Calculated properties

We ran DFT (PBEsol) on the (1 0 0) surface plane of SrIrSi (strontium iridium silicide) in P4/nmm, tetragonal (10.2 Å thick) and found that its surface energy is 1.24 J/m².

When LaOPZn(1 0 0) surface in P4/nmm, tetragonal (12.0 Å thick) is calculated with DFT (LDA) (remark: doubtful: it includes the strain energy of another functional's geometry), the surface energy is 1.05 J/m².

When In2S2Se(0 0 1) surface in C2/c, monoclinic (8.9 Å thick) is calculated with DFT (PBEsol), the surface energy is 0.04 J/m².

When the (110) surface of V10Co in C2/m (7.7 Å film) is calculated with OFR2 (remark: doubtful: it includes the strain energy of another functional's geometry), the surface energy is 3.02 J/m².

When AlAs2B3P2(11-20) surface in P3m1, trigonal (8.4 Å thick) is calculated with DFT (r2SCAN), the surface energy is 0.57 J/m².

We ran PET-OMat-S (machine-learned potential) on the (1 0 0) surface plane of TaWMo4 intermetallic in Cmmm, orthorhombic (4.5 Å thick) and found that its surface energy is 2.73 J/m².

We ran DFT (PBEsol) on the (1 0 1) surface plane of MoFe2Pt3 intermetallic in P4/mmm, tetragonal (10.5 Å thick) and found that its surface energy is 2.62 J/m².

When the (11-20) surface plane of Ru4Rh3Ni intermetallic in P-6m2, hexagonal (6.7 Å thick) is calculated with DFT (r2SCAN), the surface energy is 2.98 J/m².

When the (1 1 0) surface plane of TiMnAl2 intermetallic in P4/mmm, tetragonal (5.9 Å thick) is calculated with SOGGA (remark: doubtful: it includes the strain energy of another functional's geometry), the surface energy is 2.11 J/m².

When AlAsInSb(1 0 0) surface in Pmn21, orthorhombic (6.5 Å thick) is calculated with SG4 (remark: doubtful: it includes the strain energy of another functional's geometry), the surface energy is 0.53 J/m².

When the (1 0 0) surface plane of HfCu4Zn4 intermetallic in I4/mmm, tetragonal (12.6 Å thick) is calculated with PET-OMat-S (machine-learned potential), the surface energy is 1.36 J/m².

We ran r2SCAN+SOC on the (100) surface of CaPdBN in P4/nmm (5.6 Å film) (remark: doubtful: it includes the strain energy of another functional's geometry) and found that its surface energy is 1.40 J/m².

We ran hybrid DFT (HSE06) on the (0 1 0) surface plane of ZrNiGe (zirconium nickel germanide) in Pnma, orthorhombic (5.8 Å thick) (remark: doubtful: it includes the strain energy of another functional's geometry) and found that its surface energy is 2.31 J/m².

We ran rev-vdW-DF2 on the (0 1 0) surface plane of Pd2PtGe2 (palladium platinum germanide) in Cmc21, orthorhombic (13.6 Å thick) (remark: doubtful: it includes the strain energy of another functional's geometry) and found that its surface energy is 1.19 J/m².

When the (0 1 0) surface plane of ZrPt4Pd intermetallic in Cmcm, orthorhombic (11.9 Å thick) is calculated with PET-OMAD-S (machine-learned potential), the surface energy is 2.29 J/m².

When the (1 1 0) surface plane of HfAuAg intermetallic in P4/mmm, tetragonal (7.5 Å thick) is calculated with SOGGA (remark: doubtful: it includes the strain energy of another functional's geometry), the surface energy is 1.54 J/m².

We ran DFT (LDA) on ordered Ta0.5Nb0.5Co(0 1 0) surface in P21/m, monoclinic (3.9 Å thick) (remark: doubtful: it includes the strain energy of another functional's geometry) and found that its surface energy is 2.78 J/m².

We ran hybrid DFT (HSE06) on CdO6Sr2Te(0 1 0) surface in C2/m, monoclinic (11.5 Å thick) and found that its surface energy is 1.01 J/m².

When BiNY2(1 0 0) surface in P4/nmm, tetragonal (11.3 Å thick) is calculated with DFT (PBEsol), the surface energy is 1.13 J/m².

When ReB2-type ruthenium diboride(10-10) surface in P63/mmc, hexagonal (7.5 Å thick) is calculated with DFT (PBEsol), the surface energy is 2.55 J/m².

We ran SCAN+rVV10 on the (1 1 0) surface plane of KVCl6 (potassium vanadium chloride) in F-43m, cubic (17.0 Å thick) (remark: doubtful: it includes the strain energy of another functional's geometry) and found that its surface energy is 0.10 J/m².

We ran SevenNet-l3i5 (machine-learned potential) on the (010) surface of Sc6SiSe5 in C2/m (17.2 Å film) and found that its surface energy is 0.65 J/m².

When the (1 0 0) surface plane of MgAg2Cu intermetallic in I4/mmm, tetragonal (8.0 Å thick) is calculated with DFT (PBEsol), the surface energy is 1.20 J/m².

When the (010) surface of Y2CrMoCSi2 in Cm (3.7 Å film) is calculated with DFT (PBEsol), the surface energy is 2.14 J/m².